We ran HISS on Ag at an interstitial site (Agᵢ) in α-Al₂O₃ (space group #167) (net spin 0 μB at charge +1 and 1 μB at charge 0) (remark: the same atoms are lower as another defect; one charge is never the lowest (negative U); such values missed their lab check) and found that its vertical photoionization energy for electron emission from charge state 0 is 3.49 eV and its vertical luminescence energy for valence-band hole capture, initial defect charge 0 is 5.96 eV.
We ran DD-r²SCAN on O-site C (C_O) in ordered Hf₀.₅Zr₀.₅O₂ (space group #7) (on the O site with 2 Hf + 2 Zr neighbours at a mean 2.19 Å, and after taking an electron on the O site with 2 Hf + 2 Zr neighbours at a mean 2.19 Å, net spin 0 μB at charge +4 and 1 μB at charge +3, in a metastable form at charge +3) (remark: it has rearranged away from the named sites; such values missed their lab check) and found that its vertical photoionization energy for electron emission from charge state +3 is 3.05 eV.